Crystal & Case & Theory & Remark & Result \\
\hline
W/o-Hf$_{0.5}$Zr$_{0.5}$O$_2$/W stack in short circuit ((001)-oriented Pca2_1 film, (110)-oriented metal) & 8 cation planes thick, ordered alloy, bcc W strained to fit the film, abrupt single-domain model, polarization counted from cubic fluorite, with Zr in place of all the outermost cations at its top interface, polarized away from the top interface & r2SCAN+rVV10 & not checked against measurements & polarisation perpendicular to the film for its central atomic structure at E = 0, relative to Fm-3m fluorite 58.5 μC cm⁻²; D (mid-film) 59.6 μC cm⁻²; mid-film strain along the film normal, referenced to bulk with identical in-plane lattice constants -0.2 %; bulk value of the average out-of-plane cation–anion polar shift 0.29 angstrom \\
sinoite (Si$_2$N$_2$O) & C$_{\mathrm{N}}$-P$_{\mathrm{Si}}$ associate, most stable geometry for each charge state & DFT-HSE06 & not checked against measurements & Ω$_{rel}$ at q = 0 -1.0 Å³; strain derivative of the formation energy in charge state 0 under tensile biaxial strain in the (001) plane 36 meV/%; dE_f/dε (uniaxial stress ∥ [100], tensile ε > 0, q = 0) 27 meV/% \\